A Zn atom (bonded to 4 O; 3.59 Å from the defect) at an O vacancy holding one H (charge -1; as H on metal; the missing O was bonded to 3 Ga; nearest metals Ga at 1.5 Å, Ga at 1.9 Å, Ga at 2.0 Å, Zn at 2.5 Å and Zn at 3.4 Å) in amorphous GaZnO_x (Ga/Zn = 1/2) was studied in DFT-r2SCAN (remark: not checked against measurements; a learned potential made the glass; it may ionize in a larger cell; metals trap two of the electrons, and in HSE06 such forms are almost never as stable as charge +1; without the cell's charged background, about 0.2 eV higher per unit of positive charge; with the core hole its sign may differ), where its initial-state Zn 1s binding-energy shift (relative to its element's mean in the defect-free film) equals -0.06 eV and its initial-state Zn 1s binding-energy shift (relative to the same atom without the defect) equals -0.38 eV. A Zn atom (bonded to 5 O; 2.54 Å from the defect) at interstitial H (charge +1; as a hydroxyl; nearest metals Ga at 2.3 Å, Zn at 2.4 Å, Zn at 2.5 Å, Zn at 2.7 Å and Ga at 2.9 Å) in amorphous In-Ga-Zn oxide (In:Ga:Zn = 1:3:2) was studied in DFT-r2SCAN (remark: not checked against measurements; a learned potential made the glass; includes a lasting rearrangement of the glass; without the cell's charged background, about 0.2 eV higher per unit of positive charge; with the core hole its sign may differ), where its initial-state Zn 1s binding-energy shift (relative to its element's mean in the defect-free film) equals 0.05 eV and its initial-state Zn 1s binding-energy shift (relative to the same atom without the defect) equals 0.02 eV. A Zn atom (bonded to 4 O; 3.74 Å from the defect) at an O vacancy (charge 0; the missing O was bonded to 1 Ga and 3 Zn; nearest metals Zn at 1.5 Å, Zn at 1.6 Å, Zn at 1.9 Å, Ga at 1.9 Å and Zn at 3.7 Å) in amorphous GaZnO_x (Ga/Zn = 1/1) was studied in DFT-r2SCAN (remark: not checked against measurements; a learned potential made the glass; with the core hole its sign may differ), where its initial-state Zn 1s binding-energy shift (relative to its element's mean in the defect-free film) equals -0.22 eV and its initial-state Zn 1s binding-energy shift (relative to the same atom without the defect) equals 0.19 eV. A Zn atom (bonded to 4 O; to 5 O without the defect; 2.52 Å from the defect) at interstitial H (charge -1; as a hydroxyl; nearest metals Zn at 2.0 Å, Zn at 2.3 Å, Zn at 2.5 Å, Zn at 2.5 Å and Zn at 2.8 Å) in amorphous InZnO_x (In/Zn = 1/5) was studied in DFT-r2SCAN (remark: not checked against measurements; a learned potential made the glass; it may ionize in a larger cell; metals trap two of the electrons, and in HSE06 such forms are almost never as stable as charge +1; without the cell's charged background, about 0.2 eV higher per unit of positive charge; with the core hole its sign may differ), where its initial-state Zn 1s binding-energy shift (relative to its element's mean in the defect-free film) equals 0.14 eV and its initial-state Zn 1s binding-energy shift (relative to the same atom without the defect) equals -0.14 eV. Within DFT-r2SCAN, a Zn atom (bonded to 4 O; 3.06 Å from the defect) at interstitial H (charge -1; as H on metal; nearest metals Zn at 1.6 Å, Zn at 1.7 Å, Zn at 2.8 Å, Zn at 3.1 Å and Zn at 3.2 Å) in amorphous InZnO_x (In/Zn = 1/3) (remark: not checked against measurements; a learned potential made the glass; usually not the lowest form at this charge; includes a lasting rearrangement of the glass; without the cell's charged background, about 0.2 eV higher per unit of positive charge; with the core hole its sign may differ) is found to have an initial-state Zn 1s binding-energy shift (relative to its element's mean in the defect-free film) of 0.25 eV and an initial-state Zn 1s binding-energy shift (relative to the same atom without the defect) of 0.01 eV. A Zn atom (bonded to 5 O; to 4 O without the defect; 2.23 Å from the defect) at interstitial H (charge -1; as a hydroxyl; nearest metals Zn at 2.2 Å, In at 2.4 Å, Zn at 2.4 Å, Zn at 2.7 Å and Zn at 3.0 Å) in amorphous oxide with a metal composition of In:Ga:Zn = 1:1:2 was studied in DFT-r2SCAN (remark: not checked against measurements; a learned potential made the glass; it may ionize in a larger cell; metals trap two of the electrons, and in HSE06 such forms are almost never as stable as charge +1; without the cell's charged background, about 0.2 eV higher per unit of positive charge; with the core hole its sign may differ), where its initial-state Zn 1s binding-energy shift (relative to its element's mean in the defect-free film) equals -0.37 eV and its initial-state Zn 1s binding-energy shift (relative to the same atom without the defect) equals -0.35 eV. A Zn atom (with a share of the trapped electrons; neighbours O at 2.02, 2.02 and 2.08 Å; nearest metal Ga at 2.46 Å; 1.74 Å from the defect) at an O vacancy (charge 0; the missing O was bonded to 1 Ga and 3 Zn; nearest metals Ga at 1.4 Å, Zn at 1.7 Å, Zn at 1.8 Å, Zn at 2.5 Å and Zn at 3.5 Å) in amorphous oxide with a metal composition of In:Ga:Zn = 1:3:6 was studied in DFT-r2SCAN (remark: not checked against measurements; a learned potential made the glass; with the core hole its sign may differ), where its initial-state Zn 1s binding-energy shift (relative to its element's mean in the defect-free film) equals 0.73 eV and its initial-state Zn 1s binding-energy shift (relative to the same atom without the defect) equals 0.70 eV. Within DFT-r2SCAN, a Zn atom (bonded to 3 O and 1 H; to 4 O without the defect; 1.78 Å from the defect) at an O vacancy holding two H (charge 0; as two H on metals; the missing O was bonded to 1 In, 1 Ga and 1 Zn; nearest metals Ga at 1.7 Å, Zn at 2.1 Å, In at 2.2 Å, Zn at 3.4 Å and Ga at 3.5 Å) in amorphous oxide with a metal composition of In:Ga:Zn = 2:1:2 (remark: not checked against measurements; a learned potential made the glass; with the core hole its sign may differ) is found to have an initial-state Zn 1s binding-energy shift (relative to its element's mean in the defect-free film) of 0.82 eV and an initial-state Zn 1s binding-energy shift (relative to the same atom without the defect) of 0.94 eV. Within DFT-r2SCAN, a Zn atom (neighbours O at 1.89, 2.02, 2.03 and 2.05 Å; nearest metal In at 2.77 Å; 1.33 Å from the defect) at an O vacancy (charge +2; the missing O was bonded to 3 In and 1 Zn; nearest metals Zn at 1.3 Å, In at 2.3 Å, In at 2.4 Å, In at 2.9 Å and Zn at 3.2 Å) in amorphous In-Zn oxide (In:Zn = 5:1) (remark: not checked against measurements; a learned potential made the glass; includes a lasting rearrangement of the glass; without the cell's charged background, about 0.2 eV higher per unit of positive charge; with the core hole its sign may differ) is found to have an initial-state Zn 1s binding-energy shift (relative to its element's mean in the defect-free film) of 0.85 eV and an initial-state Zn 1s binding-energy shift (relative to the same atom without the defect) of 0.81 eV. Within DFT-r2SCAN, a Zn atom (neighbours O at 1.92, 2.00 and 2.01 Å; H at 1.56 Å; nearest metal In at 2.89 Å; 1.56 Å from the defect) at interstitial H (charge -1; as H on metal; nearest metals Zn at 1.6 Å, In at 2.0 Å, Zn at 2.4 Å, Zn at 2.6 Å and Zn at 3.2 Å) in amorphous oxide with a metal composition of In:Ga:Zn = 5:1:6 (remark: not checked against measurements; a learned potential made the glass; usually not the lowest form at this charge; includes a lasting rearrangement of the glass; without the cell's charged background, about 0.2 eV higher per unit of positive charge; with the core hole its sign may differ) is found to have an initial-state Zn 1s binding-energy shift (relative to its element's mean in the defect-free film) of 0.70 eV and an initial-state Zn 1s binding-energy shift (relative to the same atom without the defect) of 0.47 eV. Within DFT-r2SCAN, a Zn atom (bonded to 4 O; 3.98 Å from the defect) at an O vacancy holding one H (charge -1; as H on metal; the missing O was bonded to 2 In, 1 Ga and 1 Zn; nearest metals Zn at 2.0 Å, Ga at 2.1 Å, In at 2.3 Å, In at 2.5 Å and In at 3.2 Å) in amorphous oxide with a metal composition of In:Ga:Zn = 3:1:1 (remark: not checked against measurements; a learned potential made the glass; it may ionize in a larger cell; metals trap two of the electrons, and in HSE06 such forms are almost never as stable as charge +1; without the cell's charged background, about 0.2 eV higher per unit of positive charge; with the core hole its sign may differ) is found to have an initial-state Zn 1s binding-energy shift (relative to its element's mean in the defect-free film) of 0.01 eV and an initial-state Zn 1s binding-energy shift (relative to the same atom without the defect) of 0.08 eV. A Zn atom (bonded to 4 O; 3.50 Å from the defect) at interstitial H (charge +1; as a hydroxyl; nearest metals Ga at 2.5 Å, Zn at 2.6 Å, Zn at 2.9 Å, Zn at 2.9 Å and Zn at 3.0 Å) in amorphous GaZnO_x (Ga/Zn = 1/5) was studied in DFT-r2SCAN (remark: not checked against measurements; a learned potential made the glass; without the cell's charged background, about 0.2 eV higher per unit of positive charge; with the core hole its sign may differ), where its initial-state Zn 1s binding-energy shift (relative to its element's mean in the defect-free film) equals 0.22 eV and its initial-state Zn 1s binding-energy shift (relative to the same atom without the defect) equals 0.02 eV. A Zn atom (with a share of the trapped electrons; neighbours O at 1.99 and 2.04 Å; nearest metal Zn at 2.38 Å; 2.75 Å from the defect) at interstitial H (charge -1; as a hydroxyl; nearest metals Ga at 2.4 Å, Zn at 2.6 Å, Zn at 2.7 Å, Zn at 3.1 Å and Ga at 3.2 Å) in amorphous GaZnO_x (Ga/Zn = 2/1) was studied in DFT-r2SCAN (remark: not checked against measurements; a learned potential made the glass; metals trap two of the electrons; without the cell's charged background, about 0.2 eV higher per unit of positive charge; with the core hole its sign may differ), where its initial-state Zn 1s binding-energy shift (relative to its element's mean in the defect-free film) equals 0.79 eV and its initial-state Zn 1s binding-energy shift (relative to the same atom without the defect) equals 0.65 eV. Within DFT-r2SCAN, a Zn atom (bonded to 4 O; 3.84 Å from the defect) at an O vacancy with one H 3.6 Å away (charge -1; as H on metal; the missing O was bonded to 1 In and 3 Zn; the metals nearest to the vacant site are In at 2.0 Å, Zn at 2.1 Å, In at 2.4 Å, In at 2.6 Å and Zn at 3.1 Å) in amorphous InZnO_x (In/Zn = 1/1) (remark: not checked against measurements; a learned potential made the glass; it may ionize in a larger cell; metals trap two of the electrons, and in HSE06 such forms are almost never as stable as charge +1; without the cell's charged background, about 0.2 eV higher per unit of positive charge; with the core hole its sign may differ) is found to have an initial-state Zn 1s binding-energy shift (relative to its element's mean in the defect-free film) of -0.06 eV and an initial-state Zn 1s binding-energy shift (relative to the same atom without the defect) of 0.03 eV. A Zn atom (bonded to 4 O; 3.93 Å from the defect) at interstitial H (charge -1; as a hydroxyl; nearest metals Zn at 2.2 Å, Zn at 2.2 Å, Zn at 2.6 Å, In at 2.7 Å and In at 2.9 Å) in amorphous InZnO_x (In/Zn = 1/2) was studied in DFT-r2SCAN (remark: not checked against measurements; a learned potential made the glass; it may ionize in a larger cell; metals trap two of the electrons, and in HSE06 such forms are almost never as stable as charge +1; without the cell's charged background, about 0.2 eV higher per unit of positive charge; with the core hole its sign may differ), where its initial-state Zn 1s binding-energy shift (relative to its element's mean in the defect-free film) equals -0.04 eV and its initial-state Zn 1s binding-energy shift (relative to the same atom without the defect) equals 0.13 eV.